Within r2SCAN on HSE06 geometries, the Li-H pair (Li_Al–H_i) in wurtzite aluminium nitride (No. 186) (charge +1, spin 1, about Cs symmetry, nucleus: N with 4 Al at 1.87 to 1.90 Å, 2.91 Å from the atom with the most spin, mean of 2 alike) (remark: the ground state is unsure; in a test radical the isotropic part was over 25% off the all-electron value) is found to have a ¹⁴N isotropic hyperfine coupling constant of 2.03 MHz and a ¹⁴N anisotropic hyperfine constant b (A∥ = a + 2b) of 1.68 MHz. The Be-P pair (BeGa–PN) in wurtzite gallium mononitride (No. 186) (charge 0, spin 1/2, about Cs symmetry, nucleus: N with 1 Be at 1.74 Å and 3 Ga at 1.94 to 1.97 Å, 3.02 Å from the atom with the most spin) was studied in HSE, where its ¹⁴N isotropic hyperfine coupling constant equals 9.72 MHz, its ¹⁴N anisotropic hyperfine constant b (A∥ = a + 2b) equals 3.92 MHz, its atomic spin population (Voronoi partitioning) equals 0.074 electrons, its atomic s spin population ρs (PAW sphere) equals 0.004 electrons and its p contribution to the site's PAW-sphere spin magnetisation equals 0.053 electrons.